Relaxed structures from a DFT study of the reaction SnH2* → SnH* + H* (decomposition of an adsorbed fragment; the group's H moves to a surface Si atom that is two bonds from its site) bridging the two atoms of one dimer (Si and Si) on otherwise clean Si0.5Ge0.5(001)-2×1, strained to the lattice of Si (−2.0%)

They can include metastable forms and reference structures, such as a clean host or a free molecule. Learned potentials proposed many of the starting structures, and made any amorphous part.

A slab (Ge55H34Si57Sn), relaxed in r2SCAN+rVV10 with the first 64 atoms held:
147
Lattice="15.3748 0 0 0 15.3748 0 0 0 25" pbc="T T F"
H 1.922 0.803 6.033
H 5.766 0.766 6
H 9.609 0.803 6.033
H 13.453 0.766 6
H 1.922 3.04 6.033
H 9.609 3.04 6.033
H 5.766 3.078 6
H 13.453 3.078 6
H 1.922 4.647 6.033
H 5.766 4.647 6.033
H 9.609 4.61 6
H 13.453 4.61 6
H 1.922 6.884 6.033
H 5.766 6.884 6.033
H 9.609 6.921 6
H 13.453 6.921 6
H 1.922 8.453 6
H 5.766 8.453 6
H 9.609 8.453 6
H 13.453 8.491 6.033
H 13.453 10.728 6.033
H 1.922 10.765 6
H 5.766 10.765 6
H 9.609 10.765 6
H 1.922 12.335 6.033
H 5.766 12.335 6.033
H 9.609 12.297 6
H 13.453 12.335 6.033
H 1.922 14.571 6.033
H 5.766 14.571 6.033
H 9.609 14.609 6
H 13.453 14.571 6.033
Si 1.922 1.922 7.018
Ge 5.766 1.922 7.018
Si 9.609 1.922 7.018
Ge 13.453 1.922 7.018
Si 1.922 5.766 7.018
Si 5.766 5.766 7.018
Ge 9.609 5.766 7.018
Ge 13.453 5.766 7.018
Ge 1.922 9.609 7.018
Ge 5.766 9.609 7.018
Ge 9.609 9.609 7.018
Si 13.453 9.609 7.018
Si 1.922 13.453 7.018
Si 5.766 13.453 7.018
Ge 9.609 13.453 7.018
Si 13.453 13.453 7.018
Si 0 1.922 8.424
Ge 3.844 1.922 8.424
Si 7.687 1.922 8.424
Ge 11.531 1.922 8.424
Ge 0 5.766 8.424
Si 3.844 5.766 8.424
Ge 7.687 5.766 8.424
Ge 11.531 5.766 8.424
Ge 0 9.609 8.424
Si 3.844 9.609 8.424
Si 7.687 9.609 8.424
Si 11.531 9.609 8.424
Ge 0 13.453 8.424
Ge 3.844 13.453 8.424
Si 7.687 13.453 8.424
Si 11.531 13.453 8.424
Si 7.679 0.002 9.783
Si 15.333 0.026 9.804
Ge 7.66 3.817 9.826
Si 11.587 3.844 9.834
Ge 15.319 3.813 9.845
Si 3.878 3.868 9.778
Ge 3.838 7.692 9.822
Si 15.356 7.688 9.816
Ge 3.875 11.503 9.832
Si 7.697 11.527 9.78
Si 11.549 11.532 9.781
Si 15.359 11.534 9.822
Ge 7.677 7.711 9.862
Ge 11.533 7.713 9.857
Ge 11.566 15.347 9.853
Ge 3.84 15.372 9.873
Si 1.856 0.025 11.147
Ge 1.969 3.812 11.14
Si 1.876 7.717 11.139
Si 1.904 11.509 11.118
Si 9.622 11.518 11.1
Si 9.576 15.354 11.135
Ge 9.637 3.794 11.167
Si 9.602 7.715 11.228
Si 13.492 0.002 11.285
Si 13.43 3.818 11.312
Ge 5.73 3.851 11.293
Ge 5.743 7.729 11.349
Ge 13.49 7.716 11.303
Ge 5.825 11.52 11.294
Ge 13.451 11.549 11.28
Ge 5.805 15.357 11.307
Si 9.59 13.435 12.446
Si 1.928 1.895 12.52
Si 9.65 1.86 12.51
Ge 1.924 5.787 12.529
Si 1.905 9.626 12.469
Si 9.57 9.645 12.513
Ge 1.907 13.444 12.495
Ge 9.671 5.744 12.582
Si 13.448 1.902 12.68
Si 13.494 9.637 12.734
Si 13.492 13.486 12.709
Ge 5.697 1.919 12.773
Ge 13.515 5.749 12.758
Ge 5.739 5.773 12.786
Ge 5.794 13.436 12.808
Ge 5.784 9.643 12.856
Ge 11.477 1.824 14.031
Ge 0.046 1.865 14.033
Si 0.102 9.545 14.002
Ge 11.478 9.522 14.027
Si 3.68 9.712 14.03
Ge 11.457 13.596 13.988
Ge 7.765 1.941 14.069
Si 3.69 1.999 14.079
Si 0.105 5.918 14.117
Ge 7.745 5.923 14.142
Si 7.848 9.755 14.104
Si 3.748 13.273 14.077
Si 7.848 13.333 14.051
Si 0.045 13.576 14.07
Ge 3.761 5.645 14.21
Ge 11.53 5.805 14.152
Si 0.957 3.892 14.837
Si 2.802 7.708 14.813
Si 0.941 11.568 14.779
Si 8.774 15.32 14.82
Ge 10.512 11.558 14.88
Ge 2.864 15.308 14.881
Ge 8.578 3.917 15.209
Si 11.01 3.794 15.272
Si 8.387 7.837 15.324
Si 10.876 7.698 15.412
Si 0.575 7.767 15.524
Si 8.231 11.569 15.593
Ge 0.483 0.002 15.688
Ge 3.219 3.75 15.744
Ge 3.213 11.487 15.662
Ge 11.038 15.371 15.692
H 11.455 3.711 16.692
Sn 9.561 7.574 17.692
H 9.649 9.345 17.781

A slab (Ge55H34Si57Sn), relaxed in r2SCAN+rVV10 with the first 64 atoms held:
147
Lattice="15.3748 0 0 0 15.3748 0 0 0 25" pbc="T T F"
H 1.922 0.803 6.033
H 5.766 0.766 6
H 9.609 0.803 6.033
H 13.453 0.766 6
H 1.922 3.04 6.033
H 9.609 3.04 6.033
H 5.766 3.078 6
H 13.453 3.078 6
H 1.922 4.647 6.033
H 5.766 4.647 6.033
H 9.609 4.61 6
H 13.453 4.61 6
H 1.922 6.884 6.033
H 5.766 6.884 6.033
H 9.609 6.921 6
H 13.453 6.921 6
H 1.922 8.453 6
H 5.766 8.453 6
H 9.609 8.453 6
H 13.453 8.491 6.033
H 13.453 10.728 6.033
H 1.922 10.765 6
H 5.766 10.765 6
H 9.609 10.765 6
H 1.922 12.335 6.033
H 5.766 12.335 6.033
H 9.609 12.297 6
H 13.453 12.335 6.033
H 1.922 14.571 6.033
H 5.766 14.571 6.033
H 9.609 14.609 6
H 13.453 14.571 6.033
Si 1.922 1.922 7.018
Ge 5.766 1.922 7.018
Si 9.609 1.922 7.018
Ge 13.453 1.922 7.018
Si 1.922 5.766 7.018
Si 5.766 5.766 7.018
Ge 9.609 5.766 7.018
Ge 13.453 5.766 7.018
Ge 1.922 9.609 7.018
Ge 5.766 9.609 7.018
Ge 9.609 9.609 7.018
Si 13.453 9.609 7.018
Si 1.922 13.453 7.018
Si 5.766 13.453 7.018
Ge 9.609 13.453 7.018
Si 13.453 13.453 7.018
Si 0 1.922 8.424
Ge 3.844 1.922 8.424
Si 7.687 1.922 8.424
Ge 11.531 1.922 8.424
Ge 0 5.766 8.424
Si 3.844 5.766 8.424
Ge 7.687 5.766 8.424
Ge 11.531 5.766 8.424
Ge 0 9.609 8.424
Si 3.844 9.609 8.424
Si 7.687 9.609 8.424
Si 11.531 9.609 8.424
Ge 0 13.453 8.424
Ge 3.844 13.453 8.424
Si 7.687 13.453 8.424
Si 11.531 13.453 8.424
Si 7.678 0.002 9.785
Si 15.33 0.027 9.807
Ge 7.66 3.818 9.831
Si 11.586 3.844 9.836
Ge 15.32 3.813 9.845
Si 3.879 3.867 9.779
Ge 3.843 7.69 9.823
Ge 11.543 7.717 9.846
Si 15.361 7.687 9.814
Ge 3.871 11.503 9.83
Si 7.696 11.526 9.782
Si 11.544 11.531 9.785
Si 15.359 11.535 9.819
Ge 7.676 7.713 9.857
Ge 11.564 15.346 9.855
Ge 3.84 15.372 9.874
Si 1.855 0.026 11.148
Ge 1.97 3.812 11.142
Si 1.88 7.715 11.139
Si 1.902 11.51 11.118
Si 9.617 11.525 11.113
Si 9.574 15.365 11.139
Ge 9.639 3.798 11.173
Si 9.613 7.722 11.202
Si 13.487 0.006 11.29
Ge 5.727 3.843 11.298
Si 13.431 3.812 11.31
Ge 13.493 7.71 11.299
Ge 5.82 11.519 11.29
Ge 13.452 11.555 11.275
Ge 5.805 15.358 11.311
Ge 5.749 7.713 11.353
Si 1.925 1.894 12.523
Si 9.635 1.865 12.521
Ge 1.922 5.787 12.531
Si 1.906 9.626 12.465
Si 9.572 9.634 12.512
Ge 1.904 13.445 12.495
Si 9.587 13.445 12.451
Ge 9.647 5.778 12.552
Si 13.434 1.904 12.691
Si 13.508 9.638 12.718
Si 13.491 13.488 12.71
Ge 5.706 1.915 12.785
Ge 13.511 5.743 12.753
Ge 5.745 5.759 12.797
Ge 5.77 9.637 12.842
Ge 5.789 13.432 12.807
Ge 11.458 1.829 14.044
Ge 0.04 1.864 14.034
Si 0.105 9.545 13.999
Ge 11.498 9.54 14.011
Si 3.676 9.707 14.03
Ge 11.458 13.605 13.992
Ge 7.771 1.935 14.087
Si 3.69 1.995 14.079
Ge 7.774 5.806 14.129
Ge 11.506 5.764 14.118
Si 0.099 5.914 14.115
Si 7.829 9.734 14.092
Si 3.744 13.27 14.078
Si 7.842 13.319 14.051
Si 0.043 13.576 14.072
Ge 3.761 5.636 14.214
Si 0.952 3.889 14.84
Si 2.801 7.7 14.812
Si 0.94 11.569 14.779
Si 8.752 15.302 14.834
Ge 10.517 11.564 14.876
Ge 2.862 15.306 14.883
Si 10.955 3.788 15.293
Si 8.366 7.785 15.261
Ge 8.513 3.853 15.398
Si 10.903 7.686 15.354
Si 0.572 7.765 15.52
Si 8.235 11.547 15.577
Ge 0.481 0.002 15.689
Ge 3.212 3.744 15.747
Ge 3.211 11.484 15.662
Ge 11.022 15.368 15.699
H 11.513 3.747 16.675
Sn 9.583 7.712 17.608
H 9.665 9.485 17.566

A slab (Ge55H36Si57Sn), relaxed in r2SCAN+rVV10 with the first 64 atoms held:
149
Lattice="15.3748 0 0 0 15.3748 0 0 0 25" pbc="T T F"
H 1.922 0.803 6.033
H 5.766 0.766 6
H 9.609 0.803 6.033
H 13.453 0.766 6
H 1.922 3.04 6.033
H 9.609 3.04 6.033
H 5.766 3.078 6
H 13.453 3.078 6
H 1.922 4.647 6.033
H 5.766 4.647 6.033
H 9.609 4.61 6
H 13.453 4.61 6
H 1.922 6.884 6.033
H 5.766 6.884 6.033
H 9.609 6.921 6
H 13.453 6.921 6
H 1.922 8.453 6
H 5.766 8.453 6
H 9.609 8.453 6
H 13.453 8.491 6.033
H 13.453 10.728 6.033
H 1.922 10.765 6
H 5.766 10.765 6
H 9.609 10.765 6
H 1.922 12.335 6.033
H 5.766 12.335 6.033
H 9.609 12.297 6
H 13.453 12.335 6.033
H 1.922 14.571 6.033
H 5.766 14.571 6.033
H 9.609 14.609 6
H 13.453 14.571 6.033
Si 1.922 1.922 7.018
Ge 5.766 1.922 7.018
Si 9.609 1.922 7.018
Ge 13.453 1.922 7.018
Si 1.922 5.766 7.018
Si 5.766 5.766 7.018
Ge 9.609 5.766 7.018
Ge 13.453 5.766 7.018
Ge 1.922 9.609 7.018
Ge 5.766 9.609 7.018
Ge 9.609 9.609 7.018
Si 13.453 9.609 7.018
Si 1.922 13.453 7.018
Si 5.766 13.453 7.018
Ge 9.609 13.453 7.018
Si 13.453 13.453 7.018
Si 0 1.922 8.424
Ge 3.844 1.922 8.424
Si 7.687 1.922 8.424
Ge 11.531 1.922 8.424
Ge 0 5.766 8.424
Si 3.844 5.766 8.424
Ge 7.687 5.766 8.424
Ge 11.531 5.766 8.424
Ge 0 9.609 8.424
Si 3.844 9.609 8.424
Si 7.687 9.609 8.424
Si 11.531 9.609 8.424
Ge 0 13.453 8.424
Ge 3.844 13.453 8.424
Si 7.687 13.453 8.424
Si 11.531 13.453 8.424
Si 7.676 0.001 9.784
Si 15.326 0.028 9.808
Ge 7.652 3.816 9.832
Si 11.581 3.841 9.83
Ge 15.323 3.815 9.845
Si 3.883 3.868 9.783
Ge 3.851 7.687 9.827
Ge 11.544 7.719 9.846
Si 15.359 7.687 9.818
Ge 3.867 11.503 9.828
Si 7.694 11.528 9.771
Si 11.553 11.532 9.777
Si 15.356 11.536 9.82
Ge 3.836 0 9.874
Ge 7.684 7.71 9.862
Ge 11.557 15.345 9.857
Si 1.851 0.027 11.148
Ge 1.972 3.815 11.144
Si 1.882 7.716 11.138
Si 1.9 11.511 11.118
Si 9.619 11.52 11.084
Si 9.568 15.348 11.145
Ge 9.636 3.79 11.166
Si 9.624 7.714 11.21
Si 13.481 0.008 11.293
Ge 5.725 3.848 11.314
Si 13.426 3.821 11.301
Ge 13.489 7.722 11.305
Ge 5.822 11.515 11.279
Ge 13.453 11.561 11.281
Ge 5.801 15.372 11.309
Ge 5.757 7.691 11.363
Si 9.618 13.421 12.436
Si 1.921 1.896 12.522
Si 9.591 1.851 12.527
Ge 1.922 5.791 12.535
Si 1.907 9.627 12.464
Si 9.604 9.653 12.484
Ge 1.901 13.445 12.496
Ge 9.596 5.756 12.555
Si 13.436 1.922 12.681
Si 13.501 9.644 12.732
Si 13.476 13.498 12.72
Ge 5.719 1.918 12.803
Ge 13.512 5.744 12.752
Ge 5.775 5.751 12.841
Ge 5.76 9.632 12.827
Ge 5.769 13.434 12.783
Ge 11.461 1.833 14.041
Ge 0.036 1.871 14.034
Si 0.106 9.551 13.998
Ge 11.467 9.65 13.986
Si 3.675 9.701 14.03
Si 7.839 9.664 14.037
Si 7.838 13.409 13.991
Ge 11.433 13.576 13.986
Si 3.688 1.997 14.077
Ge 7.768 2.021 14.145
Ge 11.515 5.795 14.144
Si 0.099 5.923 14.12
Si 3.741 13.272 14.078
Si 0.037 13.581 14.072
Ge 3.763 5.632 14.22
Ge 7.807 5.669 14.199
Si 8.75 0 14.832
Si 0.948 3.896 14.843
Si 2.799 7.694 14.815
Si 0.942 11.575 14.776
Si 10.526 3.818 14.893
Ge 2.859 15.31 14.881
Si 8.398 7.738 15.225
Si 10.811 7.757 15.251
Si 8.448 11.557 15.283
Ge 10.88 11.602 15.284
Si 0.571 7.775 15.525
Ge 0.477 0.005 15.688
Ge 3.203 3.741 15.748
Ge 3.214 11.482 15.658
Ge 11.023 15.364 15.685
Ge 8.277 3.817 15.819
H 7.862 11.584 16.654
H 11.457 11.592 16.708
Sn 9.587 7.861 17.511
H 9.615 9.324 18.395
H 9.625 6.493 18.531

A slab (Ge55H34Si57Sn), relaxed in r2SCAN+rVV10 with the first 64 atoms held:
147
Lattice="15.3748 0 0 0 15.3748 0 0 0 25" pbc="T T F"
H 1.922 0.803 6.033
H 5.766 0.766 6
H 9.609 0.803 6.033
H 13.453 0.766 6
H 1.922 3.04 6.033
H 9.609 3.04 6.033
H 5.766 3.078 6
H 13.453 3.078 6
H 1.922 4.647 6.033
H 5.766 4.647 6.033
H 9.609 4.61 6
H 13.453 4.61 6
H 1.922 6.884 6.033
H 5.766 6.884 6.033
H 9.609 6.921 6
H 13.453 6.921 6
H 1.922 8.453 6
H 5.766 8.453 6
H 9.609 8.453 6
H 13.453 8.491 6.033
H 13.453 10.728 6.033
H 1.922 10.765 6
H 5.766 10.765 6
H 9.609 10.765 6
H 1.922 12.335 6.033
H 5.766 12.335 6.033
H 9.609 12.297 6
H 13.453 12.335 6.033
H 1.922 14.571 6.033
H 5.766 14.571 6.033
H 9.609 14.609 6
H 13.453 14.571 6.033
Si 1.922 1.922 7.018
Ge 5.766 1.922 7.018
Si 9.609 1.922 7.018
Ge 13.453 1.922 7.018
Si 1.922 5.766 7.018
Si 5.766 5.766 7.018
Ge 9.609 5.766 7.018
Ge 13.453 5.766 7.018
Ge 1.922 9.609 7.018
Ge 5.766 9.609 7.018
Ge 9.609 9.609 7.018
Si 13.453 9.609 7.018
Si 1.922 13.453 7.018
Si 5.766 13.453 7.018
Ge 9.609 13.453 7.018
Si 13.453 13.453 7.018
Si 0 1.922 8.424
Ge 3.844 1.922 8.424
Si 7.687 1.922 8.424
Ge 11.531 1.922 8.424
Ge 0 5.766 8.424
Si 3.844 5.766 8.424
Ge 7.687 5.766 8.424
Ge 11.531 5.766 8.424
Ge 0 9.609 8.424
Si 3.844 9.609 8.424
Si 7.687 9.609 8.424
Si 11.531 9.609 8.424
Ge 0 13.453 8.424
Ge 3.844 13.453 8.424
Si 7.687 13.453 8.424
Si 11.531 13.453 8.424
Si 7.675 0 9.785
Si 15.325 0.028 9.808
Ge 7.652 3.819 9.836
Si 11.578 3.844 9.836
Ge 15.324 3.814 9.843
Si 3.882 3.868 9.782
Ge 3.849 7.686 9.823
Ge 11.546 7.719 9.845
Si 15.364 7.686 9.813
Ge 3.868 11.503 9.828
Si 7.698 11.527 9.778
Si 11.553 11.532 9.78
Si 15.357 11.536 9.819
Ge 3.834 0 9.872
Ge 7.682 7.711 9.862
Ge 11.557 15.345 9.858
Si 1.849 0.026 11.147
Ge 1.971 3.813 11.143
Si 1.884 7.715 11.136
Si 1.901 11.511 11.117
Si 9.625 11.523 11.097
Si 9.568 15.352 11.145
Ge 9.632 3.793 11.181
Si 9.626 7.719 11.209
Ge 5.797 -0.002 11.305
Si 13.48 0.008 11.293
Ge 5.722 3.844 11.313
Si 13.429 3.816 11.297
Ge 13.495 7.715 11.295
Ge 5.821 11.514 11.281
Ge 13.454 11.56 11.28
Ge 5.752 7.685 11.357
Si 9.609 13.423 12.447
Si 9.59 1.849 12.535
Si 1.92 1.894 12.522
Ge 1.924 5.79 12.532
Si 1.906 9.626 12.461
Si 9.596 9.649 12.499
Ge 1.898 13.444 12.495
Ge 9.595 5.781 12.577
Si 13.435 1.92 12.682
Ge 13.519 5.739 12.739
Si 13.505 9.637 12.718
Si 13.477 13.497 12.719
Ge 5.719 1.914 12.803
Ge 5.775 5.748 12.836
Ge 5.752 9.623 12.818
Ge 5.762 13.438 12.779
Ge 11.462 1.835 14.044
Ge 0.035 1.868 14.034
Si 0.104 9.547 13.993
Si 7.819 9.642 14.039
Ge 11.489 9.6 13.993
Si 3.671 9.699 14.028
Si 7.822 13.41 13.995
Ge 11.44 13.58 13.993
Si 3.688 1.995 14.076
Ge 7.764 2.032 14.149
Ge 11.538 5.803 14.141
Si 0.099 5.918 14.113
Si 3.737 13.271 14.077
Si 0.036 13.579 14.072
Ge 3.764 5.63 14.217
Ge 7.79 5.705 14.215
Si 8.738 0.004 14.829
Si 0.948 3.893 14.841
Si 2.796 7.69 14.811
Si 0.938 11.572 14.775
Si 10.537 3.828 14.888
Ge 2.857 15.309 14.882
Si 10.888 7.741 15.311
Si 8.347 7.751 15.291
Si 8.419 11.544 15.268
Ge 10.862 11.577 15.255
Si 0.567 7.77 15.52
Ge 0.475 0.003 15.689
Ge 3.203 3.74 15.747
Ge 3.211 11.48 15.657
Ge 11.013 15.368 15.687
Ge 8.295 3.836 15.817
H 7.85 11.574 16.645
H 9.63 6.093 17.649
Sn 9.615 7.868 17.593
